Simulation summary

* GB diffusion of F in fcc Ir, Σ9 (221)[11̄0] symmetric tilt boundary: r2SCAN (remark: this method missed its lab check) relative energy of substitutional F, referenced to the most stable F state there 0.00 eV, excess energy of the F_Ir–V_Ir defect complex over the most favorable F state there 1.09 eV, relative energy of interstitial F, referenced to the most stable F state there 1.23 eV
* amorphous oxide of In and Zn in the atomic ratio 1:1, In atom (bonded to 5 O and 1 H; to 6 O without the defect; 2.31 Å from the defect) at an O vacancy holding two H (charge +2; as one H on metal and a hydroxyl; the missing O was bonded to 3 In and 1 Zn; nearest metals Zn at 1.8 Å, In at 2.2 Å, In at 2.3 Å, In at 2.8 Å and In at 3.0 Å): HSE06 on r²SCAN geometries (remark: such values missed their lab check, which had only other elements; a learned potential made the glass) QCC C_Q for In-115 73 MHz
* bare W(110), band of the W-C stretch of CH bonded to two C and W (mixed with the skeletal bend at CH bonded to two C and two W; skeletal bend at CH bonded to two C and W; the lower in wavenumber of 2 such; one mode per cell) at the reacting site after the step aniline → NHPh* + H* (aniline dissociates at a bond to H), 1.1 nm² cell: r²SCAN+rVV10 (remark: the product may have lower forms) mean bond distance of the stretching bonds 2.222 angstrom, Cartesian interatomic force constant along the bond 6.5 eV/Å², proportion of the band due to the named motion 26 %
* aqueous conversion of [Ga(C3H4N2)2(OH)(H2O)3]²⁺ (octahedral, singlet, ligand bound by 2 ring N, protonated at ring N ×2) to [Ga(C3H4N2)2(OH)(H2O)2]²⁺ (trigonal bipyramidal, singlet, ligand bound by 2 ring N, protonated at ring N ×2), balanced by liquid water; ligand, in any protonation state: imidazole: ωB97M-V/SMD//B3LYP-D4 with no outer waters (remark: not checked against measurements) ΔG°(25 °C) 2.3 kJ mol⁻¹
* (CH3)2NNH2 adsorbed on Mo(110) precovered with 10.7 NH per nm², 1.12 nm² cell: rev-vdW-DF2 net QTAIM charge on the adsorbate -0.03 e, change in surface work function after adsorption -0.17 eV, highest adsorbate normal-mode frequency (harmonic approximation) 3242 cm⁻¹
* amorphous In-Ga-Zn-O (In:Ga:Zn = 3:1:1), O atom (bonded to 2 In and 1 Zn; 2.88 Å from the defect) at interstitial H (charge -1; as H on metal; nearest metals Zn at 1.6 Å, In at 1.9 Å, In at 2.3 Å, Zn at 3.0 Å and Zn at 3.5 Å): r2SCAN (remark: such values missed their lab check; a learned potential made the glass; usually not the lowest form at this charge) ¹⁷O C_Q 4.24 MHz, EFG tensor asymmetry 0.69
* 3C-SiC (F-43m), interstitial Mn, charge +2, 5 unpaired electrons: r2SCAN isotropic on-site force constant of Mn 24.8 eV/Å²
* β-Si₃N₄ (101̄0) with surface densities of 4.5 nm⁻² for NH₂ and 4.5 nm⁻² for NH, Si atom (bonded to 2 H and 2 Cl, and to 2 N of the surface) of intact adsorbed SiH2Cl2, areal coverage of 0.76 per square nanometer: r²SCAN+rVV10 vertical distance above the highest heavy atom of the adsorbate-free surface 0.7 angstrom
* OsSi (Pm3̄m, cubic), freestanding 0.94-nm-diameter nanowire oriented along the [100] direction, 16 atoms/cell, cell formula Os₈Si₈: PBEsol on rescaled r²SCAN geometries (remark: this method missed its lab check on elements' work functions) work function 4.72 eV
* SiH₃Cl* → SiH₂Cl* + H* step on Co/Si-terminated CoSi(100) carrying 3.2 preadsorbed N,N'-dimethylacetamidinate (Me-amd) ligands per nm², 1.56 nm² cell, Me-amd: N,N'-dimethylacetamidinate: rev-vdW-DF2 (remark: this method missed its lab check on clean surfaces' barriers; the layer has a lower arrangement that the search missed; the surface itself rearranges; the layer rearranges into a higher form than its reference, and a lower one may exist) Ea,app (from the gas-phase reactant) -0.34 eV
* Si2N2O (Cmc21), Ge on Si's site, net spin 0 μB at charge 0 and 1 μB at charge -1: HISS (remark: one charge is never the lowest (negative U); such values missed their lab check) reorganization energy in charge state 0, from the optimized geometry of charge state -1 2.49 eV, Huang–Rhys S of the final charge state 0 after a vertical transition at the geometry of charge state -1 64, effective phonon energy at charge 0, 0/-1 configuration coordinate 36 meV, effective phonon energy at charge -1, 0/-1 configuration coordinate 39 meV, full width at half maximum of the emission band at 0 K for hole capture at charge -1 0.76 eV
* Bi interstitial in a-La₂O₃, q = 0, ensemble mean over amorphous models, lowest-energy site in each: r²SCAN+rVV10 on r²SCAN geometries (remark: not checked against measurements; a learned potential made the glass; the glass settled further in some cells) solution energy relative to bulk Bi 0.33 eV, incorporation energy relative to an isolated Bi atom -2.21 eV
* 2×1-reconstructed Si(100) slab with both atoms of every dimer singly F-terminated, C atom (in C9H17HfN2; bonded to 3 H and N; one of 4 alike) of reacted HfCp(NMe2)3 (split into C9H17FHfN2 (with F from the slab, with no bond to the surface) and C2H6N (on Si)), areal coverage of 0.85 per square nanometer: r²SCAN+rVV10 (remark: other products may be lower) d_min(C–H) 1.09 angstrom, C-H bond length (max) 1.10 angstrom, bond distance R(C–N) 1.44 angstrom, vertical distance above the highest heavy atom of the adsorbate-free surface 2.9 angstrom
* amorphous In-Ga-Zn-O (In:Ga:Zn = 1:2:1), O atom (bonded to 1 In, 1 Ga and 2 Zn; 2.59 Å from the defect) at interstitial H (charge -1; as H on metal; nearest metals Ga at 1.6 Å, Zn at 2.6 Å, Ga at 2.8 Å, Zn at 2.9 Å and In at 3.0 Å): LAK on r²SCAN geometries (remark: such values missed their lab check; a learned potential made the glass; usually not the lowest form at this charge; includes a lasting rearrangement of the glass; the sign means little, as η is near 1) ¹⁷O C_Q 2.50 MHz
* aqueous oxidation of the Si-Si bond of SiF3-SiH2CH3 (a cluster model of carbon-doped silicon) by HO2⁻, 3 additional explicit water molecules, 1 M etchant, stepwise oxidation: ωB97M-V/SMD//B3LYP-D4 (remark: this method missed its lab check; no saddle was found, so a constrained structure stands in for it) ΔG of TS1 for Si-O bond formation at 25 °C with respect to the separate reactants 19.4 kJ mol⁻¹
* Ge(110), with one H on each top Ge atom, etch step (*Ge)(*GeH)2GeH + NF2(g) → (*Ge)(*GeH)2Ge• + NHF2(g) (NF2• taking H), 1.36 nm² cell: HSE06-D3(BJ)//r²SCAN+rVV10 with a ωB97M-V cluster correction (remark: not checked against measurements) reactant adsorption energy (negative if bound) -0.11 eV, E(separated products) − E(separated reactants) -0.22 eV, ΔE (separated reactants → adsorbed products) -0.40 eV, desorption energy of the gas-phase product 0.18 eV
* wurtzite GaN (P6₃mc, hexagonal), Li_Ga-O_N complex, charge +1, spin 1, about C1 symmetry, nucleus: Ga with 4 N at 1.92 to 1.95 Å, 1.95 Å from the atom with the most spin: r²SCAN on HSE06 geometries ⁶⁹Ga quadrupolar coupling constant CQ 10.9 MHz, net unpaired spin inside the atomic Voronoi polyhedron -0.007 electrons
* amorphous oxide of In and Zn in the atomic ratio 1:3, Zn atom (bonded to 4 O; 3.82 Å from the defect) at an O vacancy (charge 0; the missing O was bonded to 1 In and 3 Zn; nearest metals Zn at 1.8 Å, Zn at 1.9 Å, In at 2.2 Å, Zn at 2.8 Å and Zn at 3.4 Å): r2SCAN (remark: not checked against measurements; a learned potential made the glass; with the core hole its sign may differ) initial-state Zn 1s core-level shift (CLS) from the mean Zn binding energy in the defect-free film -0.25 eV, initial-state zinc 1s core-electron binding energy minus that of the same atom without the defect 0.05 eV
* anatase (TiO₂), point defect Al_Ti, spin-polarized, total moment 2 μB at charge state +1 and 1 μB at charge state 0: r²SCAN + one-dimensional multiphonon theory with HSE06 coupling (remark: the same atoms are lower as another defect; one charge would lose its carrier to a band; from an extrapolated curve; other routes probably dominate; such values missed their lab check badly, and real capture can be far faster) σn (direct multiphonon, 300 K, q = +1) 5.1e-23 cm²
* polar orthorhombic ZrO₂ (space group 29) with a cation-site Sn fraction of 6.25%, (111) thin film, in-plane biaxial strain 0%, one Zr₃₀Sn₂O₆₄ quasirandom supercell, homogeneous ferroelectric switching along the polar/spacer layer-exchange path: PBEsol (remark: the same calculation in r2SCAN+rVV10 missed its lab check; real films switch at far lower fields) Ec (intrinsic, max. path slope, forward) 9.9 MV/cm, intrinsic switching field from the maximum slope of the energy path, backward 9.8 MV/cm
* H abstraction from SiH₃N(C(CH₃)(NCH(CH₃)₂))(CH(CH₃)₂)* by the Ni-terminated δ-Ni₂Si(100) surface (axes b < a < c) to form SiH₂N(C(CH₃)(NCH(CH₃)₂))(CH(CH₃)₂)* + H*: rev-vdW-DF2 (remark: this method missed its lab check; a lower, chelated state may have been missed; it probably has a faster way to split; the top lies below the separated reactants or products) intrinsic activation energy of the surface step, from the adsorbed reactant -0.02 eV
* an O vacancy with added H near the interface of amorphous HfO2 on amorphous SiO2, 2.0 Å into the amorphous HfO2 from interface 1: r2SCAN (remark: one site in one model; a nearby site is lower; a lower state of another sort isn't counted; not checked against measurements) binding energy of H relative to a free H atom (positive if bound), charge state +1 before and after binding 3.89 eV
* amorphous In-Ga-Zn-O (In:Ga:Zn = 5:1:3), Zn atom (bonded to 4 O at 1.90 to 2.26 Å), melt-quench model no. 5, without defects: r²SCAN with semicore states (remark: such values missed their lab check; a learned potential made the glass) ⁶⁷Zn quadrupolar coupling constant C_Q 38.6 MHz
* an extra Mn atom in amorphous HfSiO4, charge 0, mean over cells: r²SCAN+rVV10 on r²SCAN geometries (remark: not checked against measurements; a learned potential made the glass; a lower path may be missing) diffusion barrier for 10 Å of travel starting at the global-minimum site 1.97 eV